Simulation summary

According to r2SCAN meta-GGA, AgSb(PO4)2 [P-3] has a principal EFG component Vzz at the P site of -5.78 ×10²¹ V/m² and an EFG asymmetry parameter η at the P site of 0.00.
According to r2SCAN meta-GGA, CGa2NNb4 [P-3m1] has a number of electrons in occupied 4d states per Nb atom of 3.9, a normalized first moment of the occupied Nb 4d projected density of states about EF of -3.10 eV, a number of electrons in occupied 4s states per Ga atom of 1.1, a normalized first moment of the occupied Ga 4s projected density of states about EF of -6.60 eV, a number of electrons in occupied 4p states per Ga atom of 2.1 and a normalized first moment of the occupied Ga 4p projected density of states about EF of -3.21 eV.
According to r2SCAN meta-GGA, strontium palladium germanide (SrPd2Ge) [P63/mmc] has a number of electrons in occupied 4d states per Pd atom of 9.4, a normalized first moment of the occupied Pd 4d projected density of states about EF of -3.25 eV, a number of electrons in occupied 4s states per Ge atom of 1.5, a normalized first moment of the occupied Ge 4s projected density of states about EF of -8.99 eV, a number of electrons in occupied 4p states per Ge atom of 3.2 and a normalized first moment of the occupied Ge 4p projected density of states about EF of -3.13 eV.
At the HSE06 hybrid DFT level, zirconium tantalum selenide (ZrTa2Se6) [C2/m] shows a theoretical energy gap including spin-orbit interaction of 0.00 eV.
According to r2SCAN meta-GGA, zirconium nickel iridium silicide (Zr2Ni3IrSi4) [P-4m2] has a B of 193 GPa.
At the r2SCAN meta-GGA level, the La-Pt-Sn compound LaPtSn2 [Immm] shows a Drude plasma frequency of 3.32 eV, a Fermi velocity vF (rms) of 5.12 ×10⁵ m/s, a ρ0λ product of 25.2 ×10⁻¹⁶ Ω m², a ħω_p,min of 2.37 eV, an ωp,max of 3.89 eV and a ρλ product along the best axis of 18.7 ×10⁻¹⁶ Ω m².
At the r2SCAN+U level, BMgO4Ti [Pmc21] shows a first-neighbor distance r(B–O) of 1.35 Å, a first-neighbor distance r(Ti–O) of 1.88 Å and a first-neighbor distance r(Mg–O) of 2.03 Å.
According to r2SCAN meta-GGA, calcium niobium oxide (CaNb3O6) [Immm] has an elastic modulus c44 of 113 GPa, an elastic modulus c55 of 68.5 GPa and an elastic modulus c66 of 93.2 GPa.